crystal	symmetry	case	theory	remark	result
clean RuAl(110)	-	surface Ru atom (bonded to 6 Al and 4 Ru, and to C of the adsorbate; 0.1 Å above the adsorbate-free surface's top heavy atom; one of 2 alike) beside reacted Mo(CO)6 (split into C5MoO5 (on Al and Ru) and CO (on Al and Ru)), areal coverage of 1.00 per square nanometer	r2SCAN on r2SCAN+rVV10 geometries	other products may be lower	initial-state Bader charge of Ru (no core hole) -1.52 e; Ru Bader charge (core-hole state, incl. hole charge) -1.40 e; peak-to-peak variation of the initial-state ruthenium 3d5/2 shift among like atoms 0.16 eV
one Ru atom on substrate-free monolayer 1H-TaS<sub>2</sub> with one vacant Ta site	-	at its adsorption site	rev-vdW-DF2	-	net Bader charge of Ru 0.48 e; atomic moment of ruthenium by Hirshfeld analysis 0.00 μ_B; total magnetic moment 0 μ_B; minimum Ru–S separation 2.42 angstrom; minimum Ru–Ta separation 3.27 angstrom
ruthenium interstitial in amorphous Ga<sub>2</sub>O<sub>3</sub>	-	q = +2, ensemble mean over amorphous models, lowest-energy site in each	r2SCAN meta-GGA	a learned potential made the glass; charge or spin leaves the guest in some cells; an electronic state is unsure	net Bader charge of Ru 1.32 e; total magnetic moment 0 μ_B
clean Ru(0001) surface	-	surface Ru atom (bonded to 9 Ru, and to C of the adsorbate; level with the adsorbate-free surface's top heavy atom; one of 3 alike) beside reacted AlHMe2 (split into CH4Al (on Ru) and CH3 (on Ru)), areal coverage of 0.99 per square nanometer	r2SCAN on r2SCAN+rVV10 geometries	other products may be lower	initial-state Bader charge of Ru (no core hole) 0.09 e; Ru Bader charge (core-hole state, incl. hole charge) -0.20 e
bare Pt(111)	-	Ru atom (in O3Ru; bonded to 3 O, and to Pt of the surface) of the adsorbed product of the step RuO4 → RuO3* + O*, coverage 0.94 per nm²	r2SCAN on r2SCAN+rVV10 geometries	the program warned about the relaxation's electronic state; the product may have lower forms	initial-state Bader charge of Ru (no core hole) 1.56 e; Ru Bader charge (core-hole state, incl. hole charge) 1.11 e; change in adsorbate Bader electron population from the ground state to the core-hole state (overestimates electron transfer) 1.16
Ir	Fm-3m	Ru migration by the vacancy mechanism, on Ir's site, paired with a vacancy of Ir	r2SCAN meta-GGA	-	Bader atomic charge of ruthenium in the transition-state configuration 0.52 e; transition-state ruthenium magnetic moment 1.65 μ_B; saddle-point relaxation volume -1.9 Å^3; nearest ruthenium-iridium distance at the transition state 2.47 angstrom
ruthenium interstitial in amorphous Hf<sub>41</sub>Si<sub>11</sub>N<sub>48</sub>	-	largest interstitial voids as initial sites, relaxed, arithmetic mean over sites	r2SCAN meta-GGA	a learned potential made the glass	QTAIM charge of Ru at the equilibrium position -0.99 e; Bader volume of Ru at its equilibrium site 21.5 Å^3; μ(Ru) at the equilibrium site 0.0 μ_B; d<sub>min</sub>(Ru–X) at rest, X = any neighbouring atom 2.18 angstrom
hydroxylated α-cristobalite SiO<sub>2</sub>(101) (single silanols, 4.9 OH/nm²)	-	Ru atom (in C7H11Ru; bonded to 5 C, and to 2 O of the surface) of the adsorbed product of the step O-H* + Ru(EtCp)(dmpd) → O-Ru(dmpd)* + EtCpH (dmpd = 2,4-dimethylpentadienyl), areal coverage of 0.61 per square nanometer	r2SCAN on r2SCAN+rVV10 geometries	the product may have lower forms	initial-state Bader charge of Ru (no core hole) 0.85 e; Ru Bader charge (core-hole state, incl. hole charge) 0.66 e; change in adsorbate Bader electron population from the ground state to the core-hole state (overestimates electron transfer) 0.26
W<sub>2</sub>C (tungsten semicarbide)	P-31m	ruthenium diffusing by the vacancy mechanism, on the W sublattice, in a pair with one W vacancy	r2SCAN meta-GGA	-	Bader atomic charge of ruthenium in the transition-state configuration -0.06 e; transition-state ruthenium magnetic moment 0.0 μ_B; saddle-point relaxation volume -4.4 Å^3; nearest ruthenium-carbon distance at the transition state 2.07 angstrom; nearest ruthenium-tungsten distance at the transition state 2.58 angstrom
Ta<sub>2</sub>N (ditantalum nitride)	P-31m	interstitial ruthenium (Ru<sub>i</sub>) diffusion	r2SCAN meta-GGA	-	Bader charge of Ru in the lowest-energy configuration -1.21 e; magnetic moment of the ruthenium atom in the minimum-energy configuration 0.0 μ_B; relaxation volume Ω<sub>rel</sub> of the lowest-energy state 16.6 Å^3; shortest Ru-Ta distance in the lowest-energy state 2.39 angstrom; shortest Ru-N distance in the lowest-energy state 2.57 angstrom
Ru(0001)/amorphous SiO<sub>2</sub>/Ru(0001) with an excess of 1.1 O atoms nm⁻²	-	Ru atom (bonded to 1 Si at 2.34 Å and 9 Ru at 2.54 to 2.74 Å; in the electrode's outer plane) in a stack	r2SCAN meta-GGA	one small model of the interface	ground-state atoms-in-molecules (AIM) charge on Ru -0.26 e
an extra Ru atom in amorphous Al2SiO5	-	charge +2, mean over cells' lowest sites	r2SCAN meta-GGA	a learned potential made the glass	net Bader charge of Ru 1.23 e; total magnetic moment 3 μ_B
ruthenium interstitial in amorphous Ta<sub>2</sub>O<sub>5</sub>	-	q = +2, ensemble mean over amorphous models, lowest-energy site in each	r2SCAN meta-GGA	a learned potential made the glass	net Bader charge of Ru 1.23 e; total magnetic moment 0 μ_B
ruthenium interstitial in amorphous Zn<sub>2</sub>SiO<sub>4</sub>	-	q = +1, ensemble mean over amorphous models, lowest-energy site in each	r2SCAN meta-GGA	a learned potential made the glass	net Bader charge of Ru 0.77 e; total magnetic moment 1 μ_B
substitutional ruthenium on an molybdenum site in a-Mo<sub>2</sub>C	-	mean of the per-site values	r2SCAN meta-GGA	a learned potential made the glass	net Bader charge of Ru -0.30 e; V<sub>Bader</sub>(Ru) 15.5 Å^3; Ru magnetic moment 0.0 μ_B; distance between Ru and the closest atom 2.16 angstrom
ruthenium interstitial in amorphous Zr<sub>2</sub>Al<sub>2</sub>O<sub>7</sub>	-	charge state +2, averaged over cells	r2SCAN meta-GGA	a learned potential made the glass	Bader atomic charge of Ru at the TS of the hop 1.04 e; total magnetic moment at the transition state of migration 0 μ_B; shortest interatomic distance to Ru at the migration transition state 1.95 angstrom; host strain energy at the saddle point of the hop 4.42 eV